crystal; symmetry; case; experiment; method; remark; result
Ba2CdAs2; Cmc21; (100) surface, 4.6 Å film; -; HSE06@PBE; -; calculated minimum vertical band gap 1.552 eV
hexagonal CaMg2; P63/mmc, #194; Zr substituting for Ca (Zr_{Ca}), on 1 of 12 sublattice sites; -; PET-MAD-S 1.6 (machine-learned potential); -; ΔE_sub 1.19 eV
CuPt-type InAlP2(11-20) surface; -; 8.0 Å thick; -; LAK; -; ionisation energy 5.93 eV
cobalt; -; slab model of the (110) surface, thickness t ≈ 8 Å; -; r²SCAN; -; magnetic moment 1.85 μB per atom
trigonal HgSb2O6; P-31m, #162; Si substituting for Sb (Si_{Sb}), on 1 of 6 sublattice sites; -; PBE+D4; -; "calculated maximum gap around the Fermi energy 0.654 eV; calculated HOMO-LUMO energy gap ΔE_HL 0.000 eV"
Li4Zn4AsP3; P-43m; -; -; PBEsol; -; ΔH_f -0.54 eV/atom
monoclinic RuCoGeSi(100) surface; P21, #4; 13.9 Å thick; -; r²SCAN; -; magnetic moment 0.17 μB per atom
cubic titanium orthosilicate; F-43m, #216; neutral missing Si atom (V_{Si}), relative to the pure elements, supercell of 24 atoms; -; PBE; -; E_form 16.23 eV
monoclinic Ta2NbVO10; Pm, #6; -; -; revPBE; doubtful: it includes the strain energy of another functional's geometry; ΔH_f -2.43 eV/atom
orthorhombic W3VS8; Pmm2, #25; neutral vanadium antisite on the W site (site 2 of 3), relative to the pure elements, supercell of 24 atoms; -; PET-MAD-S 1.6 (machine-learned potential); doubtful: it includes the strain energy of another functional's geometry; E_form -0.46 eV
ilmenite-type MnNiO3(0001) surface; -; 4.6 Å thick; -; PBE; "not the ground state; doubtful"; magnetic moment 0.66 μB per atom
zinc-blende indium phosphide(110) surface; F-43m, #216; 6.3 Å thick; ionisation energy 5.69 eV ((110) face, photothreshold); PBE+D3(BJ); -; ionisation energy 5.23 eV
cubic perovskite potassium nickel trifluoride; Pm-3m, #221; Co substituting for Ni (Co_{Ni}), on 1 of 6 sublattice sites; -; PBE; -; "a 4.062 Å; mean distance between the dopant and its 6 nearest neighbours 2.035 Å; change in cell volume per atom 0.545 %"
cubic boron nitride(110) surface; -; 8.9 Å thick; -; HSE06; -; ionisation energy 7.57 eV
trigonal SiGe; P3m1, #156; P substituting for Si (P_{Si}) (site 4 of 4), on 1 of 16 sublattice sites; -; PBEsol; -; "a 3.929 Å; unit-cell edge length c 12.76 Å; mean distance between the dopant and its 4 nearest neighbours 2.382 Å; change in cell volume per atom -0.419 %"
PtPdSi; I-4m2; (100) surface, 6.0 Å film; -; PET-OMAD-S (machine-learned potential); doubtful; surface formation energy 1.55 J/m2